Simulation summary

[r²SCAN+rVV10] 1L GaSe in contact with Sb (0001): work of adhesion W_adh for rigid separation = 0.208 J m⁻², interfacial separation d_int = 3.58 Å, work function Φ of the contact = 4.25 eV, VL shift on addition of the two-dimensional layer = -0.0943 eV